paraguanajuatite (Bi₂Se₃), K on the Bi site, with the pure elements as reservoirs by r2SCAN+rVV10 with HSE06 band edges (remark: not checked against measurements) -> formation energy with Fermi level in mid gap -0.64 eV, most stable charge with Fermi level in mid gap -2 e
reaction Ru(CH3)Cp(CO)2* → Ru(CH3)(CO)2* + (Cp)* on Ru(0001) precovered with 1.9 (Cp) per nm², 1.59 nm² cell by r2SCAN+rVV10//rev-vdW-DF2 (remark: the same calculation in rev-vdW-DF2 missed its lab check on clean surfaces' barriers; only an estimate, as no saddle converged) -> activation barrier from the adsorbed reactant 0.52 eV, energy of the transition state relative to the gas-phase reactant -2.85 eV
YAG (Y3Al5O12) (Ia-3d), interstitial Fe, with the pure elements as reservoirs by r2SCAN with HSE06 band edges (remark: a lower state may be missing; not checked against measurements) -> formation energy with Fermi level in mid gap 3.74 eV, most stable charge with Fermi level in mid gap 2 e
clean GaN(101̄0) slab, Cl atom (bonded to Ga of the surface) of reacted SiHCl3 (split into Cl2HSi (on Ga and N) and Cl (on Ga)), coverage 1.01 per nm² by r2SCAN ΔSCF on r2SCAN+rVV10 geometries (remark: its lab check passed, but had no case like this; other products may be lower) -> core-level Cl 2p3/2 binding energy (from the vacuum level of the adsorbate-free surface, calibrated to one measured line) 203.50 eV
Au (Fm-3m), Be on Au's site at the intrinsic stacking fault on (111) by r2SCAN (VASP) (remark: not checked against measurements; a lower structure may be missing) -> segregation energy (on the site nearest the fault plane, negative if bound) 0.003 eV, segregation energy (on the lowest site near the fault, negative if bound) -0.009 eV
amorphous In-Zn oxide (In:Zn = 1:1), 36 In atoms, defect-free, quenched sample 6 by LAK on r2SCAN geometries (remark: such values missed their lab check, which had only other elements; a learned potential made the glass) -> mean size of the quadrupole coupling C_Q of ¹¹⁵In (over all) 204 MHz, mean size of the quadrupole coupling C_Q of ¹¹⁵In (over the 15 bonded to 5 O) 237 MHz, mean size of the quadrupole coupling C_Q of ¹¹⁵In (over the 19 bonded to 6 O) 164 MHz
amorphous SiO2 with 4.1 F per nm², surface O atom (bonded to 2 Si, and to Mo of the adsorbate; 2.0 Å below the adsorbate-free surface's top heavy atom) beside reacted Mo(NMe2)4 (inserted into a surface Si-O bond), coverage 0.69 per nm² by r2SCAN ΔSCF on r2SCAN+rVV10 geometries (remark: its lab check passed, but had no case like this; one small patch, and a learned potential made the glass; the surface is metastable, as it has a lower form; other products may be lower) -> core-level O 1s binding energy (from the vacuum level of the adsorbate-free surface, calibrated to one measured line) 538.61 eV, core-level O 1s binding-energy shift (relative to the substrate's own line) -0.19 eV, initial-state part of the O 1s shift (relative to the substrate's own line) 0.37 eV, final-state (screening) part of the O 1s shift (relative to the substrate's own line) -0.56 eV
NH₃-mediated Mo–O bond scission in the MoO₃ model cluster MoO₂(OH)-OMoO₂OH in water, 3 further explicit waters, etchant at 1 mol/L, a path on which the metal first binds the new group by ωB97M-V/SMD//B3LYP-D4 (remark: this method missed its lab check; B3LYP-D4 and ωB97M-V disagree, so the saddle may be misplaced; the metal has fewer neighbors than in many solids, so may react far more easily than its film; the metal may hold too few waters; ωB97M-V's barriers on metals are below measured ones; forms with a further bridge, which can be much lower, were left out) -> Gibbs energy barrier at 25 °C (largest rise from the reactants or any minimum reached first) 56.0 kJ/mol, log10 of the Eyring rate per bond in s⁻¹ (25 °C, 1 mol/L of etchant) 3.0